Li2CoSiO4 (lithium cobalt silicate) [No. 121] by r2SCAN+U -> volumetric mass density 3.39 g/cm3, energy relative to competing phases -9 meV per atom